- 3C-SiC (space group F$\bar{4}$3m, No. 216), point defect $\mathrm{Pt_{Si}}$, 3C polytype, charge -1, spin 3/2, about Td symmetry, nucleus: C with 4 Si at 1.87 to 1.90 Å, 4.77 Å from the atom with the most spin, mean of 12 alike: r2SCAN on HSE06 geometries (remark: in a test radical the isotropic part was over 25% off the all-electron value) isotropic ¹³C hyperfine coupling constant 8.27 MHz, ¹³C anisotropic hyperfine parameter b (A∥ = a + 2b) 0.91 MHz